formula; symmetry; system; method; remark; result
V2IrC; R3m; (11-20) surface, 8.5 Å film; HSEsol; -; average DOS within approximately ±0.2 eV of the Fermi level 0.536 states/eV per atom
PdGeBi; C2/m; -; r2SCAN+D3(BJ)+SOC; -; average DOS within approximately ±0.2 eV of the Fermi level 0.340 states/eV per atom
Ga5IrZr3; P-62m; -; BEEF-vdW; -; average DOS within approximately ±0.2 eV of the Fermi level 0.403 states/eV per atom
(100)-oriented CuClI surface; P-1; 16.2 Å film; LDA; -; average DOS within approximately ±0.2 eV of the Fermi level 0.951 states/eV per atom
Bi2Y2Ba2S; I4/mmm; -; BEEF-vdW; -; average DOS within approximately ±0.2 eV of the Fermi level 1.057 states/eV per atom
Ir2Mg4GeSi; P-6m2; -; r2SCAN+SOC; -; average DOS within approximately ±0.2 eV of the Fermi level 0.257 states/eV per atom
Pt3Fe2V; -; (110)-oriented slab, about 8 Å thick ({110} on the underlying tetragonal axes); BEEF-vdW; -; "average DOS within approximately ±0.2 eV of the Fermi level 1.163 states/eV per atom; spin polarization near EF -30.41 %; maximum site-projected spin moment 3.034 Bohr magnetons"
NiPt2Ta; Pmmn; -; r2SCAN+rVV10; -; average DOS within approximately ±0.2 eV of the Fermi level 0.482 states/eV per atom
ZnZr2Mg2; -; (001)-oriented slab, about 10 Å thick (on the ordered crystal's own axes), with Hg for the outermost Mg; r2SCAN; -; average DOS within approximately ±0.2 eV of the Fermi level 0.646 states/eV per atom
CaMgAgGa; F-43m; -; HSEsol; -; "average DOS within approximately ±0.2 eV of the Fermi level 0.404 states/eV per atom; Fermi-surface average of vF 8.361 10⁵ m/s"
(100)-oriented Al3Sc2Ge2 surface; C2/m; 14.4 Å film; LDA; -; average DOS within approximately ±0.2 eV of the Fermi level 0.435 states/eV per atom
Zr4Sb2AsP; P-3m1; -; vdW-DF-C09; -; average DOS within approximately ±0.2 eV of the Fermi level 0.248 states/eV per atom
ZnNi2Mo; P4/mmm; -; BEEF-vdW; -; "average DOS within approximately ±0.2 eV of the Fermi level 0.718 states/eV per atom; Fermi-surface average of vF 3.563 10⁵ m/s"
ScZrPSe; R3m; -; r2SCAN+rVV10; -; "average DOS within approximately ±0.2 eV of the Fermi level 0.284 states/eV per atom; Fermi-surface average of vF 3.314 10⁵ m/s"
BaZn2Sb2; P4/nmm; -; BLYP; doubtful; average DOS within approximately ±0.2 eV of the Fermi level 0.357 states/eV per atom
(110)-oriented Al4Ni3Ru surface; P4/mmm; 10.4 Å film; N12; -; average DOS within approximately ±0.2 eV of the Fermi level 0.462 states/eV per atom
ScIBr; P21/m; two-dimensional structure, 3 layers; r2SCAN+D3(BJ); doubtful: the cells may differ in a second way, such as a distortion that only some of them made, so their differences needn't come from the stated change; average DOS within approximately ±0.2 eV of the Fermi level 0.702 states/eV per atom
Al5Si; P-62m; (10-10) surface, 4.2 Å film; PBEsol; doubtful; average DOS within approximately ±0.2 eV of the Fermi level 0.496 states/eV per atom
(010)-oriented In5TaTi6 surface; Cmmm; 19.7 Å film; vdW-DF2; -; average DOS within approximately ±0.2 eV of the Fermi level 1.107 states/eV per atom
Y6RhZn5; Cmmm; (010) surface, 22.2 Å film; optPBE-vdW; -; average DOS within approximately ±0.2 eV of the Fermi level 0.799 states/eV per atom
(100)-oriented Ga2ZnPt2 surface; P4/mbm; 10.4 Å film; HISS; -; average DOS within approximately ±0.2 eV of the Fermi level 0.359 states/eV per atom
ZrCoNiSn; F-43m; -; HSE06; -; "average DOS within approximately ±0.2 eV of the Fermi level 0.693 states/eV per atom; Fermi-surface average of vF 3.320 10⁵ m/s"
(110)-oriented AuLa2Ge surface; P4/mmm; 5.1 Å film; r2SCAN+SOC; -; average DOS within approximately ±0.2 eV of the Fermi level 0.903 states/eV per atom
(110)-oriented Au5Y4La surface; P4/mmm; 10.0 Å film; r2SCAN+SOC; doubtful; average DOS within approximately ±0.2 eV of the Fermi level 0.799 states/eV per atom
(11-20)-oriented Zn2Ni2NbTi surface; P-3m1; 8.5 Å film; HSE06; -; average DOS within approximately ±0.2 eV of the Fermi level 0.612 states/eV per atom
HoNiGe2; Cmcm; -; TASK; -; "average DOS within approximately ±0.2 eV of the Fermi level 1.002 states/eV per atom; spin polarization near EF -68.48 %; maximum site-projected spin moment 3.581 Bohr magnetons"
Co9WTa2; -; (0001)-oriented slab, about 12 Å thick ({111} on the underlying cubic axes), with Ir for the outermost Co; PBEsol; -; average DOS within approximately ±0.2 eV of the Fermi level 0.872 states/eV per atom
IrCuAl2; Cmme; (110) surface, 8.6 Å film; rev-vdW-DF2; -; average DOS within approximately ±0.2 eV of the Fermi level 0.379 states/eV per atom
AgAl; Fd-3m; (001) surface, 6.0 Å film; LDA; doubtful; average DOS within approximately ±0.2 eV of the Fermi level 0.333 states/eV per atom
Y3ZnGa2; P4/mmm; (110) surface, 5.0 Å film; HSE06; doubtful; average DOS within approximately ±0.2 eV of the Fermi level 0.734 states/eV per atom
InAgKCl6; C2; -; PBEsol; -; "average DOS within approximately ±0.2 eV of the Fermi level 0.598 states/eV per atom; arithmetic mean of the Voigt and Reuss shear moduli 6.07 GPa; Young's modulus (Voigt–Reuss–Hill average) 16.00 GPa; Poisson's ratio (Hill) 0.319; longitudinal wave velocity of the polycrystalline aggregate 2.741 km/s; polycrystalline transverse sound velocity 1.413 km/s"
VSe2; P63/mmc; sheet, 2 layers; HSE06+D3(BJ); -; "average DOS within approximately ±0.2 eV of the Fermi level 0.124 states/eV per atom; spin polarization near EF 68.33 %; maximum site-projected spin moment 1.364 Bohr magnetons"